DFT-r2SCAN gives CaSrTe2 (P-3m1) a theoretical density of 4.54 g cm⁻³ and an E_coh of 4.08 eV per atom.
DFT-r2SCAN gives AlCoFe6 (R-3m) a theoretical density of 7.42 g cm⁻³, a formation energy ΔE_cp relative to the most competing phases of 31 meV per atom, an E_coh of 4.67 eV per atom and a D(E_F) of 0.46 per eV per atom.
r2SCAN+rVV10 predicts that CsTe4 (Pbcm) has a theoretical density of 5.09 g cm⁻³, a formation energy ΔE_cp relative to the most competing phases of 31 meV per atom and an E_coh of 2.61 eV per atom.
DFT-r2SCAN gives Ta2La2BaN6 (I4/mmm) a theoretical density of 8.05 g cm⁻³, a formation energy ΔE_cp relative to the most competing phases of 25 meV per atom, an E_coh of 6.45 eV per atom and a D(E_F) of 0.04 per eV per atom.
DFT-r2SCAN predicts that CoIr5 (Cmmm) has a theoretical density of 20.51 g cm⁻³, a formation energy ΔE_cp relative to the most competing phases of 15 meV per atom, an E_coh of 6.71 eV per atom and a D(E_F) of 0.80 per eV per atom.
DFT-r2SCAN predicts that CoHfGe (Pnma) (nonmagnetic calculation) has a theoretical density of 11.49 g cm⁻³, an E_coh of 5.60 eV per atom and a D(E_F) of 0.692 per eV per atom.
DFT-r2SCAN predicts that Gd3As2Te (P-3m1) has a theoretical density of 7.67 g cm⁻³, a formation energy ΔE_cp relative to the most competing phases of -9 meV per atom, an E_coh of 5.09 eV per atom and a D(E_F) of 0.30 per eV per atom.
DFT-r2SCAN predicts that Co2TiGe (Fm-3m) has a theoretical density of 8.10 g cm⁻³, a formation energy ΔE_cp relative to the most competing phases of -50 meV per atom, an E_coh of 5.01 eV per atom and a D(E_F) of 0.20 per eV per atom.
DFT-r2SCAN gives Bi2Ba4O9 (P63/mmc) a theoretical density of 6.52 g cm⁻³, a formation energy ΔE_cp relative to the most competing phases of 48 meV per atom and an E_coh of 4.66 eV per atom.
DFT-r2SCAN predicts that ZrCa4N4 (P-1) has a theoretical density of 3.35 g cm⁻³, a formation energy ΔE_cp relative to the most competing phases of -7 meV per atom and an E_coh of 5.01 eV per atom.
r2SCAN+U gives V6O11 (P-1) a theoretical density of 4.65 g cm⁻³ and a formation energy ΔE_cp relative to the most competing phases of 0 meV per atom.
DFT-r2SCAN predicts that GaY3O (Cmcm) has a theoretical density of 5.55 g cm⁻³, a formation energy ΔE_cp relative to the most competing phases of 36 meV per atom, an E_coh of 5.19 eV per atom and a D(E_F) of 0.51 per eV per atom.